- InAl2NP2 (P3m1), at 8 GPa: HSE06 calculated Eg (direct) 1.070 eV
- MgB2C2 (Pnnm, No. 58), under +5.4% shear between [010] and [001]: HSE06 calculated Eg (direct) 2.592 eV
- MgSO4 (Pmn21, No. 31): DD-r2SCANH calculated Eg (direct) 10.57 eV
- LuAlO3 (Imma, No. 74): DD-PBE0 calculated Eg (direct) 6.857 eV
- ordered GaP0.75Sb0.25 (I-42m, No. 121): HSE06 calculated Eg (direct) 1.622 eV
- ordered In0.2Al0.8P0.8Sb0.2 (R3m, No. 160), [11-20] axis strained uniaxially by -3%: HSE06 calculated Eg (direct) 1.234 eV
- YAlN2 (P3m1), +3% uniaxial strain along [1-100]: QSGW calculated Eg (direct) 3.965 eV
- ordered AgAlSTe0.5Se0.5 (P1, No. 1): B3PW91 calculated Eg (direct) 2.786 eV